Calculated properties

compound  space group  case  theory  remark  result
Rh<sub>2</sub>AgSi  P4/mmm  -  optB86b-vdW  -  D(E) averaged from about 0.2 eV below to about 0.2 eV above E<sub>F</sub> 0.471 states/eV per atom; mean Fermi velocity ⟨v<sub>F</sub>⟩ 5.201 10⁵ m/s
TiNbMo  P3m1  W substituting for Mo, 1 in 9  DFT-PBEsol  -  D(E) averaged from about 0.4 eV below to about 0.4 eV above E<sub>F</sub> 1.148 states/eV per atom
Pt<sub>3</sub>NiCuAl<sub>7</sub>  Amm2  neutral missing Al atom (site 4 of 5), relative to the pure elements, supercell of 24 atoms  DFT-HSE06  doubtful: it includes the strain energy of another functional's geometry  formation energy E<sub>f</sub> 2.65 eV
NaPdPS<sub>4</sub>  Fmmm  neutral antisite P on the S sublattice, relative to the pure elements, supercell of 28 atoms  MS2  doubtful: it includes the strain energy of another functional's geometry  formation energy E<sub>f</sub> 1.65 eV
Zr<sub>2</sub>TiIr<sub>2</sub>In<sub>3</sub>  Amm2  -  optB88-vdW  -  D(E) averaged from about 0.4 eV below to about 0.4 eV above E<sub>F</sub> 0.478 states/eV per atom
Pb<sub>3</sub>Sn<sub>2</sub>SeTe<sub>4</sub>  I4/mmm  (110) face, 12.6-Å-thick slab  r²SCAN+rVV10  -  ionisation energy 4.26 eV
ordered Zr<sub>0.75</sub>Ti<sub>0.25</sub>Se<sub>0.25</sub>Te<sub>1.75</sub>  P3m1  I substituting for Te (site 6 of 7), 1 in every 21 substituted  MS0  doubtful: it includes the strain energy of another functional's geometry  substitutional energy -0.25 eV
Ba<sub>2</sub>SrTiAl<sub>2</sub>O<sub>9</sub>  P-3m1  -  DFT-PBEsol  -  V/N 11.8 A^3/atom
SnZn<sub>2</sub>Sb<sub>2</sub>  I4cm  (100) face, 16.6-Å-thick slab  BLYP  doubtful: it includes the strain energy of another functional's geometry  surface energy 0.09 J/m^2
ordered InP<sub>0.5</sub>Sb<sub>0.5</sub>  Amm2  (110) face, 9.1-Å-thick slab  DFT (LDA)  -  vacuum work function 4.59 eV
Ta3W2Mo  Cmmm  neutral W vacancy (site 3 of 3), 36-atom cell  DFT-r2SCAN  -  D(E) averaged from about 0.4 eV below to about 0.4 eV above E<sub>F</sub> 0.767 states/eV per atom
Y<sub>2</sub>RuCoSi<sub>2</sub>  P-4m2  neutral missing Ru atom, cell size N<sub>atoms</sub> = 24  DFT-r2SCAN  -  D(E) averaged from about 0.4 eV below to about 0.4 eV above E<sub>F</sub> 0.577 states/eV per atom
Na<sub>2</sub>SnI<sub>3</sub>Cl  Amm2  -  DFT-HSE06  -  formation energy from the elements -1.19 eV per atom
MgYAu<sub>2</sub>  Fm-3m  Ni substituting for Au, 1 in every 16 substituted  DFT-PBEsol  -  substitutional energy 1.27 eV
KCoCl<sub>3</sub>  P6<sub>3</sub>/mmc  (10-10) face, 11.8-Å-thick slab  DFT-HSE06  -  electron affinity (EA) 2.62 eV
Ga2GeTe  I-42d  (110) surface, 8.4 Å film  HISS  -  ionisation energy 5.17 eV
ScPd4Au  Cmmm  -  PET-OMAD-S (machine-learned potential)  -  shear modulus (VRH average) 60.65 GPa; isotropic Young's modulus in the Voigt–Reuss–Hill (VRH) scheme 161.8 GPa; Hill-averaged Poisson ratio 0.334; polycrystalline longitudinal sound velocity 4.508 km s⁻¹; polycrystalline transverse sound velocity 2.252 km s⁻¹; Debye temperature from elastic wave velocities 302.0 K
CsBr2  I4/mmm  (110) surface, 13.8 Å film  DFT-PBEsol  -  surface energy 0.08 J/m^2
Cs2SnCl2At2  I4/mmm  Bi substituting for Sn, 1 in 5  DFT (LDA)  doubtful  substitutional energy 1.27 eV
Bi<sub>3</sub>InSe<sub>6</sub>  Cmc2<sub>1</sub>  (100) face, 11.5-Å-thick slab  DFT-r2SCAN  -  ionisation energy 5.36 eV
SrGa<sub>2</sub>Al  Pnma  Si substituting for Al, 1 in every 8 substituted  DFT-r2SCAN  -  substitutional energy 0.43 eV
Fe6Co2PdPtNi6  Fmm2  -  DFT-r2SCAN  -  average distance from Pd to its 12 nearest neighbors 2.580 angstrom
NiCu<sub>2</sub>Sn<sub>4</sub>  C2/m  -  DFT-r2SCAN  -  minimum atomic pair distance r<sub>min</sub> 2.537 angstrom
Sr3Ni4Cu4  I-42m  Au substituting for Cu, 1 in 12  DFT-r2SCAN  -  D(E) averaged from about 0.4 eV below to about 0.4 eV above E<sub>F</sub> 0.764 states/eV per atom
Fe5Pt4Pd  P4/mmm  (101) surface, 10.6 Å film  DFT-r2SCAN  -  vacuum work function 4.54 eV
NiAlS<sub>2</sub>  I-42d  (110) face, 5.5-Å-thick slab  DFT-PBEsol  -  calculated E<sub>gap</sub> 0.00 eV
La<sub>2</sub>PtSi  P2<sub>1</sub>/m  -  DFT-PBEsol  -  polycrystalline transverse sound velocity 1.501 km s⁻¹; Debye temperature from elastic wave velocities 173.2 K
ordered Cd<sub>0.4</sub>Zn<sub>0.6</sub>S  Cm  (010) face, 7.8-Å-thick slab  DFT-HSE06  -  ionisation energy 6.70 eV
Zr<sub>5</sub>Te<sub>6</sub>  P-3m1  Pb substituting for Zr (site 4 of 4), 1 in every 15 substituted  DFT-r2SCAN  -  substitutional energy 2.51 eV
Hf<sub>3</sub>Ti<sub>4</sub>N<sub>7</sub>  I4mm  C substituting for N (site 1 of 7), 7.14% C substitution  WC  -  D(E) averaged from about 0.4 eV below to about 0.4 eV above E<sub>F</sub> 0.371 states/eV per atom
pentamagnesium digallide  C2/c  (001) face, 4.5-Å-thick slab  DFT-PBEsol  -  vacuum work function 3.66 eV
Nb<sub>2</sub>CuAl<sub>3</sub>  P6<sub>3</sub>/mmc  -  PET-OMat-S (machine-learned potential)  -  V/N 15.3 A^3/atom